Calculated properties

[DD-PBE0 on HSE06 geometries] rutile SnO2, complex formed by an In dopant on a Sn site and a N dopant on an O site, charge +3, spin 1/2, about C1 symmetry, nucleus: Sn with 6 O at 2.02 to 2.35 Å, 3.38 Å from the atom with the most spin (remark: the isotropic part lacks core polarization): isotropic ¹¹⁹Sn hyperfine coupling a = -36.8 MHz, axial ¹¹⁹Sn hyperfine coupling b (A∥ = a + 2b) = -2.61 MHz